| compound | space group | case | functional | smallest ħω of the three localized S modes in a rigid host lattice [meV] | intermediate ħω of the three localized S modes in a rigid host lattice [meV] | ħω_max of the three S modes (fixed host) [meV] |
|---|---|---|---|---|---|---|
| TiSi (titanium monosilicide) | Pnma | interstitial S atom (S_i), most stable site, S next to 4 Ti and 4 Si | r²SCAN | 37 | 43 | 54 |
| TiC (titanium(IV) carbide) | Fm-3m | sulfur trapped by the titanium vacancy, S next to 5 Ti and 6 C, host C displaced off the lattice sites | r²SCAN | 47 | 56 | 56 |
| IrSi (iridium monosilicide) | Pnma | sulfur trapped by the iridium vacancy, S next to 4 Si and 1 Ir | r²SCAN | 33 | 43 | 43 |